DFT results

Crystal, Symmetry, System, Theory, Maximum host-atom displacement [Å]
tetragonal Pd4CuGaAs, #123, "neutral He in an interstitial position, 28-atom host supercell", DFT (r2SCAN), 0.056
cubic La2ZnGe, #225, "neutral H in an interstitial position, 32-atom host supercell", DFT (r2SCAN), 0.365
cubic YbPdBi, #216, "neutral Pd self-interstitial, 24-atom host supercell", DFT (r2SCAN), 0.065
CaIn2SnO6, R3, "neutral Ca interstitial, 30-atom cell", DFT (r2SCAN), 0.645
tetragonal ScPd6Sb, #123, "neutral O in an interstitial position, 32-atom host supercell", DFT (r2SCAN), 0.337
Pt3Cu2Al10, I4/mmm, "neutral H interstitial, 30-atom cell", DFT (r2SCAN), 0.085
orthorhombic Si2CGe, #26, "neutral Si vacancy (site 3 of 4), 32-atom host supercell", DFT (r2SCAN), 0.460
cubic Ba2TiNbO6, #225, "neutral Ba self-interstitial, 30-atom host supercell", DFT (r2SCAN), 0.748
trigonal PbSnS2, #156, "neutral H in an interstitial position, 36-atom host supercell", rVV10, 0.561
monoclinic ScMnF5, #15, "neutral Cu in an interstitial position, 28-atom host supercell", DFT (r2SCAN), 1.406
orthorhombic zinc metavanadate, #38, "neutral Zn on the vanadium site (7-fold site), 36-atom host supercell", DFT (r2SCAN), 0.392
tetragonal HfRuGa5, #123, "neutral C in an interstitial position, 28-atom host supercell", DFT (r2SCAN), 0.110